## trigonal Ga₃P₂Sb in P3m1
PBE+D3(BJ) results
near-Fermi-level density of states (DOS, window half-width ≈ 0.2 eV): 0.027 states/eV per atom